First-principles data

defect chalcopyrite HgAl$_{2}$S$_{4}$ by ensemble Monte Carlo (on r²SCAN's valleys corrected by HSE06) → mean velocity of electrons over their first 50 nm at 20 kV/cm 0.33 10⁷ cm/s, drift velocity of electrons at 20 kV/cm 0.356 10⁷ cm/s
CdZn$_{4}$Se$_{4}$S (No. 160), bands: hse06, direction: fastest, kelvin: 300, field: 20, length: 50 by ensemble Monte Carlo (on r²SCAN's valleys corrected by HSE06) → mean velocity of electrons over their first 50 nm at 20 kV/cm 0.98 10⁷ cm/s, electron mobility along the field by Monte Carlo 790 cm²/(V s)
SrLuCuSe$_{3}$ (No. 63) by ensemble Monte Carlo (on r²SCAN's valleys corrected by HSE06) → mean velocity of electrons over their first 50 nm at 20 kV/cm 0.17 10⁷ cm/s, drift velocity of electrons at 20 kV/cm 0.179 10⁷ cm/s
Ba$_{3}$ZnO$_{4}$ (No. 11), bands: hse06, direction: fastest, kelvin: 300, field: 20, length: 50 by ensemble Monte Carlo (on r²SCAN's valleys corrected by HSE06) → mean velocity of electrons over their first 50 nm at 20 kV/cm 0.15 10⁷ cm/s, electron mobility along the field by Monte Carlo 85 cm²/(V s)